Simulation summary

Compound; Case; Theory; Remark; Stable charge state for E_F from E_V to E_C in Si0.5Ge0.5 [e]
O interstitial at the SiO2/Si0.5Ge0.5(001) interface (Si0.5Ge0.5 strained to Si); depth 0.8 Å in Si0.5Ge0.5 (interface 2), 2-fold Si coordination for q = 0, 2-fold for q = -2; r2SCAN; "one site in one model; shallow levels aren't counted; the defect moves or rebonds away from this site"; 0.00